When PtCeBa2O6 [Fm-3m] is calculated with r²SCAN, the rms vibrational amplitude of barium along a single axis at T = 298 K is 0.089 Å, the rms vibrational amplitude of cerium along a single axis at T = 298 K is 0.058 Å, the rms vibrational amplitude of platinum along a single axis at T = 298 K is 0.051 Å and the rms vibrational amplitude of oxygen along a single axis at T = 298 K is 0.098 Å.
When electron carriers in CLYC (YLiCs2Cl6) is calculated with r²SCAN + SOC, the thermopower at 300 K for a doping level of 1e+18 cm⁻³ is -647 uV/K, the thermopower at 300 K for a doping level of 1e+19 cm⁻³ is -449 uV/K, the thermopower at 300 K for a doping level of 1e+20 cm⁻³ is -259 uV/K and the thermopower at 300 K for a doping level of 1e+21 cm⁻³ is -108 uV/K.
We ran r²SCAN and r²SCAN+rVV10 on Mg5SrSb4 [P-3m1] and found that its optical dielectric constant is 9.72, its ε0 − ε∞ is 10.1, its optical index n is 3.12, its refractive index anisotropy (Δn) is 0.075, its sub-gap reflectivity R is 0.265 and its electronic polarizability αe is 49.6 Å³ per formula unit.
We ran r²SCAN+rVV10 on IrAlBr6 [C2] (T = 600 K) and found that its lattice thermal conductivity along the a axis within a single 100 nm grain is 2.3 W/(m·K), its κL ∥ b (within one 100 nm grain) is 2.2 W/(m·K) and its phonon thermal conductivity in the c direction inside one 100 nm grain is 0.57 W/(m·K).
When electron carriers in UK2GeO6 [P42/m] is calculated with r²SCAN + SOC (remark: The electrons are so heavy that they may hop rather than move in bands, which the calculation assumes), the thermopower at 900 K for a doping level of 1e+18 cm⁻³ is -843 uV/K, the thermopower at 900 K for a doping level of 1e+19 cm⁻³ is -644 uV/K, the thermopower at 900 K for a doping level of 1e+20 cm⁻³ is -446 uV/K and the thermopower at 900 K for a doping level of 1e+21 cm⁻³ is -247 uV/K.
When NbRbO3 [P4mm] is calculated with r²SCAN, the Rb c-axis RMS displacement at 298 K is 0.127 Å, the square root of the mean-square displacement (MSD) of Rb along an axis normal to c at 298 K is 0.107 Å, the Nb c-axis RMS displacement at 298 K is 0.107 Å, the square root of the mean-square displacement (MSD) of Nb along an axis normal to c at 298 K is 0.068 Å, the O c-axis RMS displacement at 298 K is 0.139 Å and the square root of the mean-square displacement (MSD) of O along an axis normal to c at 298 K is 0.099 Å.
When holes in BaCdAsF [P4/nmm] is calculated with r²SCAN + SOC, the maximum PF/τ at 300 K with a Seebeck coefficient of at least 100 μV/K in magnitude is 6.9 ×10¹⁰ W/(m K² s).
When β′-Mo3Gd2O12 is calculated with r²SCAN, the barrier height for polarisation switching, upper bound is 62.8 meV per atom, the upper bound on the polar well depth is 41.3 meV per atom and the energy of the nonpolar reference structure relative to the polar phase is 41.3 meV per atom.